bulk ZnO (P63mc) in which calcium occupies 6.25% of the zinc positions (impurity density 2.6×10²¹ cm⁻³), regularly spaced neutral dopants, constrained to the pristine r2SCAN cell, no SO coupling
functional: TASK on r²SCAN geometries
remark: the same calculation in HSE06 missed its lab check
calculated Δ(EC − EV) on doping for the host-like band edges: 0.177 eV